Computed values

amorphous In-Ga-Zn oxide (In:Ga:Zn = 2:1:3), O atom (bonded to 1 In, 1 Ga and 2 Zn at 1.90 to 2.61 Å), defect-free, quenched sample 1 by LAK on r2SCAN geometries (remark: such values missed their lab check; a learned potential made the glass) → ¹⁷O QCC (C_Q) -1.78 MHz